Computed values

Task: estimate the PBEsol on r2SCAN+rVV10 geometries result for a free-standing (001) film of 6 cation layers cut from tetragonal (P42/nmc) ZrO2 (indexed on a 3.6 × 3.6 × 5.2 Å cell, with 1 × (O replaced by 2 Cl) on each face per 26 Å² cell) (remark: not checked against measurements; it may have no barrier to the lower form; only metastable).
Answer: surface energy (mean of both faces, relative to the crystal and free HCl and H2O at 0 K) 1.10 J/m2, energy relative to the bulk monoclinic (P21/c) phase and free HCl and H2O at 0 K 374.3 meV per cation, energy change from the bare film (per O replaced by 2 Cl, taking up HCl and giving off H2O, negative if favorable) -0.410 eV and magnitude of the difference between its faces' vacuum levels 0.00 eV

Q: What does one-shot HSE06 on r2SCAN+rVV10 orbitals and geometries give for an isolated slab with 5 metal-atom layers built from bulk P21/c HfO2 in the (-111) orientation (adsorbate: O as peroxide, atoms added per face per cell: 4, cell area: 44 Å²) (remark: not checked against measurements)?
A: The surface energy (mean of both faces, relative to the crystal and free O2 at 0 K) is 2.40 J/m2, the energy relative to the bulk monoclinic (P21/c) phase and free O2 at 0 K is 652.2 meV per cation, the energy change from the bare film (per O added as a peroxide, taking up O2, negative if favorable) is 0.862 eV and the change in ionisation energy from the bare film (from the bulk band edge, mean of both faces) is 1.67 eV.

Task: estimate the LDA on r2SCAN+rVV10 geometries result for a t-Hf0.5Zr0.5O2 (110) slab in vacuum (P42/nmc, 6 cation layers) (indexed with a = 3.6 Å, b = 3.6 Å, c = 5.2 Å, Hf and Zr on alternating planes, each surface with 2 × (2 F in place of one O) per 26 Å²) (remark: not checked against measurements; it may have no barrier to the lower form; only metastable).
Answer: surface energy (mean of both faces, relative to the crystal and free HF and H2O at 0 K) -1.41 J/m2, energy relative to the bulk monoclinic (P21/c) phase and free HF and H2O at 0 K -299.3 meV per cation, energy change from the bare film (per O replaced by 2 F, taking up HF and giving off H2O, negative if favorable) -2.943 eV and magnitude of the difference between its faces' vacuum levels 0.00 eV